DFT results

Ni2CoSe4 (Imma) | r²SCAN | electron occupation of the 3d subshell per nickel atom 8.7 | centroid of the occupied Ni 3d PDOS (EF = 0) -2.27 eV | electron occupation of the 3d subshell per cobalt atom 7.8 | centroid of the occupied Co 3d PDOS (EF = 0) -1.93 eV | electron occupation of the 4p subshell per selenium atom 4.4 | centroid of the occupied Se 4p PDOS (EF = 0) -4.13 eV
CsPdF3 (Pm-3m) | r²SCAN | electron occupation of the 5p subshell per cesium atom 5.9 | VBM-referenced center of mass of the occupied Cs 5p partial DOS -5.87 eV | electron occupation of the 4d subshell per palladium atom 8.3 | VBM-referenced center of mass of the occupied Pd 4d partial DOS -1.43 eV | electron occupation of the 2p subshell per fluorine atom 5.7 | VBM-referenced center of mass of the occupied F 2p partial DOS -3.27 eV
K2Hg3V2O8(OH)2 (C2/m) | r²SCAN | electron occupation of the 3p subshell per potassium atom 6.0 | VBM-referenced center of mass of the occupied K 3p partial DOS -11.88 eV | electron occupation of the 5d subshell per mercury atom 9.8 | VBM-referenced center of mass of the occupied Hg 5d partial DOS -5.31 eV | electron occupation of the 3d subshell per vanadium atom 3.0 | VBM-referenced center of mass of the occupied V 3d partial DOS -3.07 eV
Cs3Rb2NaBr6 (C2/m) | r2SCAN+rVV10 | electron occupation of the 5p subshell per cesium atom 6.0 | VBM-referenced center of mass of the occupied Cs 5p partial DOS -6.43 eV | electron occupation of the 4p subshell per rubidium atom 6.0 | VBM-referenced center of mass of the occupied Rb 4p partial DOS -8.70 eV | electron occupation of the 4p subshell per bromine atom 5.8 | VBM-referenced center of mass of the occupied Br 4p partial DOS -0.41 eV
alpha-Zn2V2O7 (C2/c) | r²SCAN | electron occupation of the 3d subshell per zinc atom 9.9 | VBM-referenced center of mass of the occupied Zn 3d partial DOS -4.25 eV | electron occupation of the 3d subshell per vanadium atom 2.9 | VBM-referenced center of mass of the occupied V 3d partial DOS -3.41 eV | electron occupation of the 2p subshell per oxygen atom 4.9 | VBM-referenced center of mass of the occupied O 2p partial DOS -2.56 eV
Rb2Pa2PuSe6 (C2/m) | r2SCAN+rVV10 | electron occupation of the 4p subshell per rubidium atom 6.0 | centroid of the occupied Rb 4p PDOS (EF = 0) -12.53 eV | electron occupation of the 6d subshell per protactinium atom 2.3 | electron occupation of the 5f subshell per protactinium atom 1.8 | centroid of the occupied Pa 5f PDOS (EF = 0) -1.36 eV | electron occupation of the 6d subshell per plutonium atom 1.8
Cs2YScTe4 (P2/m) | r2SCAN+rVV10 | electron occupation of the 5p subshell per tellurium atom 4.9 | VBM-referenced center of mass of the occupied Te 5p partial DOS -1.81 eV
Zr4IrGa (I422) | r²SCAN | electron occupation of the 4d subshell per zirconium atom 3.0 | centroid of the occupied Zr 4d PDOS (EF = 0) -1.52 eV | electron occupation of the 5d subshell per iridium atom 8.0 | centroid of the occupied Ir 5d PDOS (EF = 0) -3.28 eV | electron occupation of the 4s subshell per gallium atom 1.1 | centroid of the occupied Ga 4s PDOS (EF = 0) -6.93 eV